DFT results

With PBEsol, we obtain for BeCd2S2Te (I-4m2) (remark: without LO-TO splitting) an ω_max(Γ) of 469 cm⁻¹.
With r2SCAN+rVV10, we obtain for GaAuO2 (R-3m) (under 20 GPa pressure) a theoretical Eg of 0.40 eV.
With BEEF-vdW, we obtain for GaAlS3 (Cc) a volume of 22.7 Å³ per atom.
Calculations on ordered TaSe0.75S1.25 (Cm) with LDA yield a near-Fermi-level density of states (DOS, window half-width ≈ 0.4 eV) of 0.491 states/eV per atom.
Calculations on SrCuBr4 (I4/mcm) with SevenNet-l3i5 (machine-learned potential) yield an elastic tensor component C44 of 1.95 GPa and a polycrystalline Poisson's ratio ν (Hill average) of 0.412.
With DD-RSH-CAM, we obtain for Sn3S2Se4 (P3m1) (+0.5% uniaxial strain along [0001]) a theoretical minimum direct energy gap of 1.879 eV.
With HISS+SOC, we obtain for SnMn4Mg (F-43m) a near-Fermi-level density of states (DOS, window half-width ≈ 0.2 eV) of 0.518 states/eV per atom.
Calculations on InZnAu (F-43m) with SCAN yield a theoretical Eg of 0.00 eV.
Calculations on CrV4 (R-3m) (under 12 GPa pressure) with rev-vdW-DF2 yield a volume of 12.1 Å³ per atom.
With PET-MAD-S 1.6 (machine-learned potential), we obtain for ordered Mg0.4Cd0.6Se (R-3m) a volume of 22.0 Å³ per atom.
Calculations on YIr2Zn (R3m) with PBEsol yield an elastic tensor component C13 of 72.48 GPa, an elastic tensor component C33 of 113.5 GPa, an elastic tensor component C44 of 42.45 GPa, a polycrystalline Poisson's ratio ν (Hill average) of 0.330, an aggregate compressional wave velocity VP of 3.994 km s⁻¹ and an aggregate shear-wave velocity VS of 2.013 km s⁻¹.
Calculations on Sc4IrPd3 (P4/mmm) with LDA (remark: doubtful: it includes the strain energy of another functional's geometry) yield a formation energy of -0.95 eV/atom.